First-principles data

According to DFT (r2SCAN), wurtzite AlN with Be on 16.7% of the cation sites and Sn on 16.7% of the cation sites (stress-free, one quasi-random Al32Be8Sn8N48 cell, single domain) (remark: not checked against measurements) has an elastic modulus C11 of 356 GPa, an elastic modulus C12 of 124 GPa, an elastic modulus C13 of 102 GPa, an elastic modulus C33 of 341 GPa and an elastic modulus C44 of 105 GPa.
At the hybrid DFT (HSE06) level, wurtzite AlN with B on 16.7% of the cation sites, with the dopants filling whole columns along c (stress-free, Al40B8N48 cell, single domain) (remark: not checked against measurements) shows an elastic modulus C11 of 444 GPa, an elastic modulus C12 of 153 GPa, an elastic modulus C13 of 125 GPa, an elastic modulus C33 of 389 GPa and an elastic modulus C44 of 141 GPa.
According to DFT-PBEsol, wurtzite Al0.75Sc0.25N with Ti on 12.5% of the cation sites and compensating vacancies on 4.17% of the cation sites (stress-free, one quasi-random Al28Sc12Ti6N48 cell, single domain) (remark: not checked against measurements) has an elastic modulus C11 of 282 GPa, an elastic modulus C12 of 162 GPa, an elastic modulus C13 of 131 GPa, an elastic modulus C33 of 123 GPa and an elastic modulus C44 of 112 GPa.
At the DFT (r2SCAN) level, polar orthorhombic (Pca21) HfO2 with Y on 6.25% of the cation sites and compensating vacancies on 1.56% of the O sites ((111) film at +2% biaxial strain, one quasi-random Hf30Y2O63 cell, single domain, axis 1 the long one and 3 along the polarization as counted from fluorite) (remark: not checked against measurements) shows an elastic modulus C11 of 257 GPa, an elastic modulus C22 of 370 GPa, an elastic modulus C33 of 371 GPa, an elastic modulus C23 of 107 GPa, an elastic modulus C13 of 61 GPa and an elastic modulus C12 of 89 GPa.
At the DFT (r2SCAN) level, wurtzite AlN with Be on 8.33% of the cation sites and Sn on 8.33% of the cation sites (stress-free, one quasi-random Al40Be4Sn4N48 cell, single domain) (remark: not checked against measurements) shows an elastic modulus C11 of 381 GPa, an elastic modulus C12 of 131 GPa, an elastic modulus C13 of 105 GPa, an elastic modulus C33 of 353 GPa and an elastic modulus C44 of 114 GPa.
According to DFT (r2SCAN), wurtzite GaN with Ca on 16.7% of the cation sites and Zr on 16.7% of the cation sites (stress-free, one quasi-random Ga32Ca8Zr8N48 cell, single domain) (remark: not checked against measurements) has an elastic modulus C11 of 240 GPa, an elastic modulus C12 of 121 GPa, an elastic modulus C13 of 108 GPa, an elastic modulus C33 of 215 GPa and an elastic modulus C44 of 65 GPa.
At the DFT (r2SCAN) level, wurtzite AlN with Ca on 12.5% of the cation sites and Ge on 12.5% of the cation sites (stress-free, one quasi-random Al36Ca6Ge6N48 cell, single domain) (remark: not checked against measurements) shows an elastic modulus C11 of 322 GPa, an elastic modulus C12 of 130 GPa, an elastic modulus C13 of 102 GPa, an elastic modulus C33 of 312 GPa and an elastic modulus C44 of 96 GPa.
At the DFT (LDA) level, wurtzite AlN with Ga on 12.5% of the cation sites and Y on 12.5% of the cation sites (stress-free, one quasi-random Al36Ga6Y6N48 cell, single domain) (remark: not checked against measurements) shows an elastic modulus C11 of 321 GPa, an elastic modulus C12 of 141 GPa, an elastic modulus C13 of 124 GPa, an elastic modulus C33 of 296 GPa and an elastic modulus C44 of 91 GPa.
At the hybrid DFT (HSE06) level, wurtzite AlN co-doped with Be (4.17% of cation sites) and Ge (4.17% of cation sites) (stress-free, one quasi-random Al44Be2Ge2N48 cell, single domain) (remark: not checked against measurements) shows an elastic modulus C11 of 404 GPa, an elastic modulus C12 of 139 GPa, an elastic modulus C13 of 108 GPa, an elastic modulus C33 of 382 GPa and an elastic modulus C44 of 122 GPa.
At the DFT (r2SCAN) level, polar orthorhombic (Pca21) Hf0.5Zr0.5O2 with Si on 6.25% of the cation sites ((001) film at -3% biaxial strain, one quasi-random Hf15Zr15Si2O64 cell, single domain, axis 1 the long one and 3 along the polarization as counted from fluorite) (remark: not checked against measurements) shows an elastic modulus C11 of 438 GPa, an elastic modulus C22 of 372 GPa, an elastic modulus C33 of 362 GPa, an elastic modulus C23 of 152 GPa, an elastic modulus C13 of 129 GPa and an elastic modulus C12 of 194 GPa.
At the DFT (LDA) level, wurtzite Al0.75Sc0.25N alloyed with Lu at 2.08% of the cation sites (stress-free, one quasi-random Al35Sc12LuN48 cell, single domain) (remark: not checked against measurements) shows an elastic modulus C11 of 321 GPa, an elastic modulus C12 of 154 GPa, an elastic modulus C13 of 137 GPa, an elastic modulus C33 of 227 GPa and an elastic modulus C44 of 101 GPa.
At the DFT (r2SCAN) level, wurtzite AlN co-doped with Mg (16.7% of cation sites) and V (8.33% of cation sites) (stress-free, one quasi-random Al36Mg8V4N48 cell, single domain) (remark: not checked against measurements) shows an elastic modulus C11 of 343 GPa, an elastic modulus C12 of 131 GPa, an elastic modulus C13 of 108 GPa, an elastic modulus C33 of 299 GPa and an elastic modulus C44 of 104 GPa.